DFT results

Compound	System	Theory	d(B–O) at the transition state for the bond being cleaved [Å]	Magnitude of the imaginary vibrational wavenumber at the saddle point, slab kept rigid [cm⁻¹]	q_Bader(ads) at the TS [e]	ZPE(TS) − ZPE(reactant state) [eV]
detachment of acac from BH in BHOC(CH3)(CHC(CH3)(O))* on Ir(100), with both fragments remaining adsorbed	acac: acetylacetonate	rev-vdW-DF2	1.94	324	-0.35	-0.06